First-principles data

c-elemental silicon, Ga_Si–N_Si complex, 0 charge state, C_3v configuration | HSE06 at r2SCAN's lattice | mean N–Si distance over 3 neighbors of the defect N atom in a 64-site cell with one k-point 1.873 angstrom
4H-carborundum in P6₃mc, N_C–S_C complex, polytype 4H, total charge Q = +1, local symmetry Cs | RPBE at r2SCAN's lattice | mean N–Si distance over 3 neighbors of the defect N atom in a 96-site cell with one k-point 1.858 angstrom